First-principles data

compound & space group & theory & result \\
\hline
Ba$_{3}$Sn$_{5}$ & Cmcm & r2SCAN & real part of the dielectric function at 633 nm 9.7; Im(ε) at 633 nm 19 \\
Cs$_{2}$BaCu$_{2}$Cl$_{6}$ & C2/m & r2SCAN+rVV10 shifted to the HSE06 gap & static refractive index n(0) 1.70; optical permittivity ε$_{opt}$ 2.88; n at 589 nm 1.73; birefringence in the long-wavelength limit 0.029; birefringence value (Δn) at λ = 589 nm 0.029; Abbe number (ν$_{d}$) 34 \\
Ti2MoMn3 & P4/mmm & r2SCAN & formation energy 0.0 eV atom⁻¹ \\
V$_{6}$C$_{3}$N & R3 & r2SCAN & V 3d contribution to N(E$_{F}$) in states per eV per V atom 1.06; C 2p contribution to N(E$_{F}$) in states per eV per C atom 0.12; N 2p contribution to N(E$_{F}$) in states per eV per N atom 0.11 \\
Rh$_{5}$Ir$_{2}$Pt$_{5}$ & C2/m & r2SCAN & formation energy 0.0 eV atom⁻¹ \\
K$_{2}$NaSnAs$_{2}$ & Ibam & r2SCAN+rVV10 & number of electrons in occupied 3p states per K atom 6.0; K 3p-band center vs. E$_{F}$ (occupied states) -15.60 eV; number of electrons in occupied 5s states per Sn atom 1.6; Sn 5s-band center vs. E$_{F}$ (occupied states) -7.17 eV; number of electrons in occupied 5p states per Sn atom 2.2; number of electrons in occupied 4s states per As atom 1.7 \\
Li2In2Te3Se & C2 & r2SCAN+rVV10 & bulk elastic modulus 30 GPa \\
Li8GeO6 & P63cm & r2SCAN & first-order pressure coefficient of the electronic gap 43.0 meV/GPa; calculated dE_g/d ln V -3.50 eV; calculated direct-gap volume deformation potential a$_{V}$ -3.50 eV; bulk modulus −V(∂P/∂V) 81.4 GPa \\
GdPa$_{2}$O$_{6}$ & Immm & r2SCAN & real part of the dielectric function at 633 nm 4.1; Im(ε) at 633 nm 0.32 \\
FeCu$_{4}$Zn$_{5}$ & P4/mmm & r2SCAN & interband contribution to ε$_{2}$ at 3 eV 11; interband contribution to ε$_{2}$ at 5 eV 6.4 \\
KAgSnBr$_{6}$ & P$\bar{3}$1c & r2SCAN+rVV10 & mean atoms-in-molecules (AIM) charge on K 0.85 e; mean atoms-in-molecules (AIM) charge on Ag 0.55 e; mean atoms-in-molecules (AIM) charge on Sn 1.81 e; mean atoms-in-molecules (AIM) charge on Br -0.53 e \\
BaCa$_{2}$Ga$_{2}$ & I4/mmm & r2SCAN & density of states at the Fermi level 0.85 per eV per atom \\